Simulation summary

| compound | space group | system | functional | hole effective mass m<sub>h</sub>* harmonically averaged over directions [m₀] |
|---|---|---|---|---|
| trigonal ordered W<sub>0.5</sub>Mo<sub>0.5</sub>S<sub>0.5</sub>Se<sub>1.5</sub> | P3m1, #156 | +1% uniaxial deformation along [11-20] | LDA | 0.796 |
| Na3SbS4 | I-43m | - | AM05 | 0.996 |